Computed values

With HSE06, we obtain for Ti3Ir2RhIn3 (P-62m) an enthalpy of formation of -0.67 eV atom⁻¹.